Calculated properties

r2SCAN+rVV10 gives a V$_{Se}^{0}$ center (site 4 of 7) in W$_{3}$NbSe$_{7}$Te [P3m1, #156] (48-atom cell) a mean outward relaxation of the nearest neighbours around the defect of 0.190 Å and a maximum host-atom displacement Δr$_{max}$ of 0.315 Å.